First-principles data

DFT (PBEsol) gives the (11-20) surface of SrCd2PSb (space group P3m1) (4.5 Å film) an ionisation energy of 4.42 eV.

LAK predicts that a (100)-cut slab of BaHCl (~9 Å thick, outermost Ba replaced by Sr) has an ionisation energy of 5.91 eV.

In the lab, PbS (Fm-3m) shows an ionisation energy of 5 eV (photoemission threshold). HSE06@PBE predicts that the (001) surface of galena (PbS) (space group Fm-3m) (14.7 Å film) has an ionisation energy of 4.50 eV.

optB88-vdW gives the BaAgAs (11-20) surface (space group No. 194) (9.0 Å thick layer) an ionisation energy of 3.50 eV.

HSE06@PBE gives a (100)-cut slab of Mg3H2Cl4 (film thickness ~7 Å, plane indexed on the ordered lattice, F replacing the outermost Cl atoms) an ionisation energy of 7.58 eV.

DFT-LDA predicts that the ordered Sb2S1.5Te1.5 (010) surface (space group No. 12) (4.1 Å thick layer) has an ionisation energy of 5.05 eV.

DFT (PBEsol) gives the ZnSiN2 (11-20) surface (space group No. 160) (9.2 Å thick layer) an ionisation energy of 5.46 eV.

DFT-LDA gives a sheet of AlGa2N3 (space group Fmm2) (1 layer) an ionisation energy of 5.64 eV.

r2SCAN meta-GGA predicts that the PbCdSSe (11-20) surface (space group No. 160) (8.0 Å thick layer) has an ionisation energy of 5.15 eV.

DFT (PBEsol) gives a sheet of 1T-PtSe2 (space group P-3m1) (2 layers) an ionisation energy of 4.84 eV.

DFT (PBE) gives S substituting for Se (next to 3 Sb) in a sheet of Bi2Sb4Se6Te3 (1 in 12) (remark: doubtful) an ionisation energy of 5.65 eV.

DFT (PBEsol) gives a (110) film of AlP (about 10 Å thick, with As for the outermost P) an ionisation energy of 5.46 eV.